{"compound": "an SnS-type monolayer of SnGeSSe (Ge and Se above, Sn and S below)", "system": "relaxed from a polar start", "method": "r2SCAN", "remark": "not checked against measurements", "effective charge of a metal atom over its polar displacement [e]": 4.3}